{"compound": "Si dangling bond with three Si back-bonds in the near-interface region of Si(001) covered by HfSiO4", "system": "0.5 Å into the Si from interface 2, the lower (001) face of Si against HfSiO4, total charge -1, reaction: Si-H + H in a bond of the channel → bare Si + H2", "method": "r²SCAN", "remark": "one path at one site in one model; the bonds that change differ from those named; the same calculation in HSE06 missed its lab check", "activation energy of the forward reaction [eV]": 1.21, "Ea,rev [eV]": 0.94, "reaction energy [eV]": 0.28}
{"compound": "SiO2 on biaxially strained Si0.5Ge0.5(001) (in-plane lattice constant of Si)", "system": "Si dangling bond (backed by two Si and one Ge, a model of the Pb1 centre) near the interface, 1.0 Å into the Si0.5Ge0.5 from interface 1, total charge 0, reaction: Si• + HCl → Si-Cl + H", "method": "LC-ωPBE", "remark": "one path at one site in one model; a route with other bond changes is lower; not checked against measurements", "activation energy of the forward reaction [eV]": 1.84, "Ea,rev [eV]": 0.63}
{"compound": "a C dangling bond (backed by three Si) near the interface of SiO2 on the polar faces of 4H-SiC", "system": "0.8 Å into the 4H-SiC from interface 2, the C face, (000-1), of 4H-SiC against SiO2, total charge -1, reaction: C-H → bare C + H in a nearby bond", "method": "r²SCAN", "remark": "one path at one site in one model; the bonds that change differ from those named; the same calculation in HSE06 missed its lab check", "activation energy of the forward reaction [eV]": 2.83, "Ea,rev [eV]": 2.09, "reaction energy [eV]": 0.74}
{"compound": "an O vacancy near the interface of SiO2 on the polar faces of Al0.25Ga0.75N", "system": "3.0 Å into the amorphous SiO2 from interface 1, the metal face, (0001), of Al0.25Ga0.75N against SiO2, total charge +1, reaction: Si-H-Si → Si-Si + H on a nearby anion", "method": "r²SCAN", "remark": "one path at one site in one model; not checked against measurements", "activation energy of the forward reaction [eV]": 1.90, "Ea,rev [eV]": 1.46, "reaction energy [eV]": 0.44}